Computed values

At the DFT (PBEsol) level, the (311) face of tellurium (Pm-3m, #221) (10.5 Å film) shows a vacuum work function of 4.79 eV. Experimentally, Te (A8, P3121) has a work function of 4.76 eV (photoelectric). At the r²SCAN+D3(BJ) level, a two-dimensional crystal of WZrPdSe₆ (Cm, #8) (1 layer) (remark: doubtful) shows a vacuum work function of 5.62 eV. At the HSE06 hybrid DFT level, the (110) surface of MoCu5 (P4/mmm) (3.6 Å film) shows a vacuum work function of 4.43 eV. According to DFT-LDA, the (100) surface of YCu2Si2 (I4/mmm) (5.9 Å film) has a vacuum work function of 4.48 eV. According to DFT (PBEsol), phosphorus at the selenium position (site 3 of 4) in a sheet of PtVSe₄ (12.5% P) has a vacuum work function of 4.78 eV. According to optB88-vdW, bismuth at the tellurium position (next to 2 Hf and 1 Zr) in a sheet of ZrHfS₂Te₂ (8.33% Bi) has a vacuum work function of 5.16 eV. At the HSE06 hybrid DFT level, the (100) surface of La2Zn2In (P4/mbm) (14.4 Å film) shows a vacuum work function of 2.72 eV. At the HSE06 hybrid DFT level, the (110) face of Ni₅V (C2/m, #12) (12.5 Å film) shows a vacuum work function of 4.72 eV.